Simulation summary

the mercury beryllium selenide HgBe₄Se₅ (Pna2₁) was studied in r2SCAN+rVV10, where its ρ_calc equals 5.54 g/cc, its E_compound − E_competing phases equals 33 meV per atom and its crystal binding energy relative to isolated atoms equals 3.75 eV/atom.
Within r²SCAN, half-Heusler PdSbY is found to have a shear elastic modulus of 48 GPa and a Young's modulus of 123 GPa.
Within r2SCAN+U+rVV10, CuF₂FeHO₂ (P1) is found to have a stabilisation energy of spiral magnetic order with respect to the lowest-energy collinear order of 1.9 meV per magnetic atom, a turn angle per unit length of the magnetic spiral of 317 ° per nm, a spin-spiral period of 11 Å and a spin-spiral turn angle between the closest neighbors that turn, measured from collinear alignment of 66 deg.
Al₂GeMgO₆ (R3̄) was studied in r²SCAN, where its ΔHf equals -2.75 eV/atom.
Within r2SCAN+rVV10, the bismuth telluride Bi₄Te₅ (C2/m) is found to have a ρ_calc of 7.78 g/cc, an E_compound − E_competing phases of 37 meV per atom, a crystal binding energy relative to isolated atoms of 2.74 eV/atom and a D(EF) of 0.02 per eV per atom.
chondrodite (F₂Mg₅O₈Si₂) was studied in HSE06, where its calculated minimum direct energy gap equals 7.02 eV.
Within r²SCAN, Sr4SnO5 (I4/mmm) is found to have a mean atomic volume of 18.9 Å³/atom.
Within r2SCAN+U+rVV10, CdGeMnO₄ (Pnma) is found to have a bulk modulus K of 123 GPa.
the copper nickel oxide CuNi₃O₄ (Cmmm) was studied in HSE06, where its HSE06 Young's modulus equals 243 GPa, its G_HSE06 equals 94 GPa, its Heyd–Scuseria–Ernzerhof (HSE06) bulk modulus B equals 194 GPa and its E/ρ equals 35.7 GPa cm³/g.
AgGaO₅Si (Pc) was studied in r²SCAN (remark: the magnetic order is undecided), where its total magnetic moment per atom equals 0.12 μB/atom.
Within r²SCAN, BFe₃Ge₂Mn₃ (P6̄2m) is found to have a bulk modulus K of 155 GPa.
Within r²SCAN, the (101) surface of Li6Nb4Mn5H30 (I4) is found to have a specific surface energy of 0.52 J/m².